Calculated properties

[DFT-r2SCAN] SiC3 (space group P6_3mc, no. 186): shear modulus = 73 GPa, Young's modulus = 190 GPa
[DFT-r2SCAN] Fe2CoRh (space group P4/mmm, no. 123): shear modulus = 94 GPa, Young's modulus = 245 GPa